First-principles data

crystal & symmetry & theory & result \\
\hline
Y$_5$SiTe$_4$ & C2/m & r²SCAN+rVV10 & density 5.77 g/cm³; energy above competing phases 5 meV/atom; cohesive energy 5.17 eV/atom; states at Fermi level 0.39 per eV per atom \\
barium hafnium tantalum nitride (Ba$_5$Hf$_4$TaN$_{10}$) & P4/n & r²SCAN+rVV10 & density 8.17 g/cm³; cohesive energy 6.27 eV/atom; states at Fermi level 0.19 per eV per atom \\
lithium bismuthate & Pnna & r2SCAN & density 7.18 g/cm³; energy above competing phases 12 meV/atom; cohesive energy 3.81 eV/atom \\
Ba$_7$Cu$_4$Ir$_4$SbO$_{24}$ & P1 & r²SCAN+U & density 7.71 g/cm³; energy above competing phases 72 meV/atom \\